Calculated properties

Q: What does HLE17 give for a (100) film of Mg6AuGa (about 7 Å thick ({110} on the underlying tetragonal axes))?
A: The workfunction is 4.28 eV.

Q: What does r2SCAN+rVV10 give for niobium incorporated on the scandium sublattice in thortveitite-type O7Sc2Si2 (1/6 substitution)?
A: The total spin magnetic moment of the cell is 2 μ_B and the largest single-site spin moment (m_max) is 1.179 μ_B.

Task: estimate the N12 result for neutral aluminum on the titanium site in Al5TiW2 (space group P4/mmm) (relative to the pure elements, supercell of 32 atoms) (remark: doubtful: it includes the strain energy of another functional's geometry).
Answer: defect formation energy 0.27 eV

Q: What does PBEsol give for Cr2O3 (space group Immm) (remark: not the ground state)?
A: The net magnetic moment μ is 1.19 μB/atom.

Task: estimate the HSE12s result for InTeZr (space group I4/mmm).
Answer: calculated band-gap energy 0.00 eV

Q: What does HSE12 give for the (010) CoNiZr2 surface (space group P21/m) (8.0 Å thin film)?
A: The electronic density of states near the Fermi level (within about 0.2 eV) is 0.492 states/eV per atom.

Task: estimate the PBEsol result for ClCs4F3 (space group Pm-3m).
Answer: volume per atom 31.1 A^3/atom

Q: What does r²SCAN give for germanium incorporated on the bismuth sublattice in Au3Bi4La3 (space group I-43d) (1/16 substitution)?
A: The lattice constant a is 10.37 angstrom, the mean dopant–neighbour distance over the 3 closest atoms is 2.660 angstrom and the ΔV_atom/V_atom is -0.791 %.

Q: What does N12 give for hexagonal BaFeO3 (remark: doubtful: it includes the strain energy of another functional's geometry)?
A: The ΔEf is -1.88 eV per atom.

Task: estimate the HSE06 result for La2AgF8 (space group C2/m).
Answer: calculated band-gap energy 0.00 eV

Task: estimate the HSE06 result for aluminum incorporated on the gallium sublattice (14-fold site) in Ga3NiRh2 (space group P4/mmm) (1/12 substitution) (remark: doubtful: it includes the strain energy of another functional's geometry).
Answer: energy of substitution -0.73 eV

Q: What does HSE06 give for the (010) surface of Li2S (space group Pnma) (5.6 Å film)?
A: The calculated smallest direct gap is 4.011 eV.

Task: estimate the LDA result for a neutral Ca-on-Sr antisite in SrCaIr2Si2 (space group P4mm) (24-atom cell).
Answer: electronic density of states near the Fermi level (within about 0.4 eV) 0.470 states/eV per atom

Task: estimate the MACE-MPA-0 (machine-learned potential) result for the (010) AuCoS2 surface (space group P2/c) (13.2 Å thin film).
Answer: γ_surf 0.52 J m⁻²

Q: What does SevenNet-l3i5 (machine-learned potential) give for AuLaO3 (space group P21/m) (remark: without LO-TO splitting)?
A: The highest-frequency Γ mode without LO–TO splitting is 558 1/cm.

Q: What does r²SCAN give for AlGa3InP4Sb (space group Pm)?
A: The ΔEf is -0.42 eV per atom.

Task: estimate the MACE-MPA-0+D3(BJ) (machine-learned potential) result for cubic O3SrTi (space group Pm-3m).
Answer: polycrystalline longitudinal sound velocity 8.082 km/s, transverse wave speed cT in a polycrystalline solid 4.729 km/s and elastic Debye temperature θD 681.5 K
As measured, it has a longitudinal speed of sound of 8.029 km/s (perovskite, cubic, 298 K, Hill average of single-crystal constants, ultrasonic pulse), a transverse speed of sound of 4.778 km/s (perovskite, 298 K, Hill average of single-crystal elastic constants, ultrasonic pulse) and a Debye temperature of 689.6 K (perovskite, cubic, 298 K, from elastic constants, Hill average of single-crystal constants, ultrasonic pulse).

Task: estimate the LDA result for the (110) surface of CaBiO2Cl (space group P21/m) (10.2 Å film).
Answer: E_vac − E_CBM 3.42 eV

Task: estimate the r²SCAN result for Pd substituting for Hf in rock-salt HfC (space group Fm-3m) (1 in 16).
Answer: electronic density of states near the Fermi level (within about 0.4 eV) 0.139 states/eV per atom

Task: estimate the r²SCAN result for lead incorporated on the silver sublattice (site 1 of 3) in Ag5Pd2 (space group C2/m) (1/20 substitution).
Answer: lattice constant a 9.163 angstrom, lattice parameter b 4.032 angstrom, unit-cell parameter c 6.413 angstrom, mean dopant–neighbour distance over the 12 closest atoms 2.919 angstrom and ΔV_atom/V_atom 1.693 %

Task: estimate the vdW-DF-cx result for Br2Cl2CsH2Rb (space group C2).
Answer: me* 0.37 m0

Task: estimate the LDA result for Mo5V3 (space group P4/mmm).
Answer: electronic density of states near the Fermi level (within about 0.4 eV) 0.641 states/eV per atom

Q: What does r2SCAN+D3(BJ)-ATM give for YPSe4 (space group P-1)?
A: The volume per atom is 27.2 A^3/atom.

Task: estimate the HSE06 result for the (10-11) Ag6Cu surface (space group R-3) (14.2 Å thin film).
Answer: workfunction 4.02 eV

Task: estimate the r²SCAN result for a film, in (110) orientation, of AlCo2Ga (~8 Å thick).
Answer: electronic density of states near the Fermi level (within about 0.2 eV) 0.634 states/eV per atom

Task: estimate the r²SCAN result for the (11-20) Al2Sr surface (space group P6/mmm) (13.9 Å thin film).
Answer: electronic density of states near the Fermi level (within about 0.2 eV) 0.651 states/eV per atom

Task: estimate the r²SCAN result for FeGeMg2Rh4 (space group P4/mmm).
Answer: electronic density of states near the Fermi level (within about 0.4 eV) 0.238 states/eV per atom, spin polarisation near the Fermi level -0.91 % and largest single-site spin moment (m_max) 3.538 μ_B

Task: estimate the PBEsol result for a neutral Sc-on-Mg antisite in Mg3Sc6O (space group R-3m) (40-atom cell).
Answer: electronic density of states near the Fermi level (within about 0.4 eV) 1.301 states/eV per atom

Task: estimate the SevenNet-l3i5 (machine-learned potential) result for neutral interstitial nitrogen in Ga2N4SnZn (space group Pmm2) (relative to the pure elements, supercell of 32 atoms).
Answer: defect formation energy 2.26 eV

Q: What does HISS give for FeSe2Tl (space group C2/m) (remark: not the ground state; doubtful)?
A: The calculated band-gap energy is 0.00 eV.
When FeSe2Tl (C2/m) is measured, the band gap is 0.68 eV (electrical conductivity vs temperature).

Task: estimate the PBEsol result for nickel incorporated on the cobalt sublattice (next to 4 Co and 8 Fe) in Co3Fe4Pd (space group I4/mmm) (1/12 substitution).
Answer: electronic density of states near the Fermi level (within about 0.4 eV) 0.883 states/eV per atom, spin polarisation near the Fermi level -56.26 %, total spin magnetic moment of the cell 63.92 μ_B and largest single-site spin moment (m_max) 2.774 μ_B

Task: estimate the PET-OMat-S (machine-learned potential) result for MnHfAs2 (space group P-3m1).
Answer: second-order elastic constant C44 71.82 GPa and isotropic Poisson ratio (VRH) 0.226